Q: What does LDA give for a (010) slab of NiCu2Al2 (film thickness ca. 7 Å, Miller indices {001} referred to the underlying tetragonal lattice)?
A: The vacuum work function is 4.67 eV.

Task: estimate the SCAN result for TiNiCo6 (Fm-3m) (remark: doubtful).
Answer: net spin moment 1.22 μB per atom

Task: estimate the GAM result for Sc substituting for Y in SrY2Sn9 (P4/mmm) (1 in 4) (remark: doubtful: it includes the strain energy of another functional's geometry).
Answer: substitution energy 0.58 eV

Q: What does PBEsol give for magnesium substituting for germanium (Mg_Ge) in chalcopyrite cadmium germanium arsenide (Mg doping level: 10%) (remark: doubtful)?
A: The cell spin magnetic moment is 0.390 Bohr magnetons and the maximum spin magnetic moment on a single atom is 0.025 Bohr magnetons.

Q: What does r2SCAN+rVV10 give for the (100) surface of Y2Cr2CSi2 (C2/m) (thickness t = 12.8 Å) (remark: doubtful)?
A: The net spin moment is 0.44 μB per atom.

Q: What does PBEsol give for platinum substituting for iridium (Pt_Ir) (site 2 of 2) in MoIr2 (Pnma) (substitution level 1/16)?
A: The electronic density of states near the Fermi level (within about 0.4 eV) is 0.568 states/eV per atom.

Q: What does r2SCAN+rVV10 give for a neutral scandium-on-manganese antisite defect (Sc_Mn) in ScMnAl (Imma) (36-atom supercell, elemental reference states) (remark: doubtful: it includes the strain energy of another functional's geometry)?
A: The formation energy is -3.75 eV.

Task: estimate the PBEsol result for the (110) surface of BaPtZn3 (Cmc21) (thickness t = 8.1 Å).
Answer: vacuum work function 2.58 eV